Simulation summary

[r²SCAN with HSE06 band edges] rhombohedral BTO in R3m, Ge_Ti center, chemical potentials referenced to the elemental phases (remark: not checked against measurements): defect formation energy at mid-gap = 5.36 eV, equilibrium charge state for a mid-gap Fermi level = 0.00 e